| Compound | Space group | Theory | m_h* (harmonic average over directions) [mₑ] |
|---|---|---|---|
| selenium trioxide | R-3c, No. 167 | mBJ | 0.991 |